Simulation summary

r2SCAN+rVV10 predicts that charge-compensated Mg-doped tetragonal Hf0.5Zr0.5O2 (P42/nmc) with Mg on 6.25% of cation sites and vacancies on 3.12% of O sites (ε_xx = ε_yy = +2% referred to the polar phase's (001) plane, this phase's own lowest-energy orientation, one SQS realization, Hf15Zr15Mg2O62) (remark: the tetragonal cell is distorted, and is tetragonal only on average) has a mean Bader charge of Mg of 1.77 e, a mean Bader charge of Hf of 2.72 e, a mean Bader charge of Zr of 2.69 e and a mean Bader charge of O of -1.37 e.